Computed values

Formula & Space group & Case & Method & Remark & Result & expt. \\
\hline
Cs2CaCd2S4 & C2/m & on the lattice of Cs2CaCd2Se4 & evGW0@r2SCAN & - & calculated bandgap 3.39 eV & - \\
rhombohedral Cs2Na2HgAs2 & R-3m & - & DFT (LDA) & - & C11 28.35 GPa; C12 11.88 GPa; C13 15.10 GPa; C33 38.12 GPa; C44 0.48 GPa & - \\
tetragonal MgCuGa & I4mm & - & DFT-PBEsol & - & (ρλ)_ab 9.022 10⁻¹⁶ Ω m²; ρλ along the c-axis 9.498 10⁻¹⁶ Ω m² & - \\
Y3Ag2Al & P4/mmm & - & DFT-r2SCAN & - & volume per atom 23.7 Å^3/atom & - \\
rhombohedral PbB2HfSe6 & R-3 & - & DFT (LDA) & - & ΔEf -0.38 eV per atom & - \\
tetragonal Hf4AlPb & I422 & - & TM & - & density of states within about 0.2 eV of the Fermi energy 0.609 states/eV per atom & - \\
orthorhombic NaH2N & Pmmn & - & DFT-HSE06 & doubtful: it includes the strain energy of another functional's geometry & ΔEf -0.35 eV per atom & NaH2N (Fddd): formation enthalpy = -123.8 kJ/mol (298.15 K) \\
ErFe2Si2 & I4/mmm & +2% biaxial strain in the (001) plane, other dimensions held & rev-vdW-DF2+U & - & magnetic moment 0.58 μB per atom & - \\
cubic MgTiRhIn & F-43m & - & DFT-r2SCAN & - & volume per atom 16.6 Å^3/atom & - \\
tetragonal TiTaPtAl5 & P4/mmm & - & SevenNet-l3i5 (machine-learned potential) & - & lowest zone-center optical phonon frequency (negative if imaginary) -137.5 cm-1 & - \\
monoclinic BeCdZn2S4 & Cm & - & PET-MAD-S 1.6 (machine-learned potential) & - & ΔEf -0.98 eV per atom & - \\
orthorhombic Ti3TaNb2W3Al3 & Imm2 & biaxially strained by +2% in the (001) plane & DFT-r2SCAN & - & volume per atom 16.6 Å^3/atom & - \\
tetragonal Ta2Ag & P4/nmm & with the lattice vectors of Ta2Pd & DFT-PBEsol & - & lowest zone-center optical phonon frequency (negative if imaginary) 85.85 cm-1 & - \\
tetragonal YTiInAl & P4mm & with the lattice vectors of YScInAl & r2SCAN+SOC & - & density of states within about 0.2 eV of the Fermi energy 0.527 states/eV per atom; maximum site-projected spin moment 1.115 μB; magnitude of the largest atomic orbital magnetic moment 0.028 μB & - \\
rhombohedral Zn5S2SeTe2 & R3m & - & DFT-PBEsol & - & lowest zone-center optical phonon frequency (negative if imaginary) 32.96 cm-1; mean κ_lat (T = 300 K) 7.391 W/(m K); κL (⊥ c, 300 K) 8.401 W/(m K); κl,avg (300 K, no isotope scattering) 7.633 W/(m K) & - \\
orthorhombic Ca3SeC3 & Cmmm & +1% uniaxial deformation along [010] & vdW-DF-C09 & - & lowest zone-center optical phonon frequency (negative if imaginary) 28.45 cm-1 & - \\